formula; space group; case; method; remark; highest zone-center phonon [cm-1]
Al2 B2 Ga1 Sb5; R3m; -1% axial strain in the [0001] direction; GGA-PBEsol; without LO-TO splitting; 573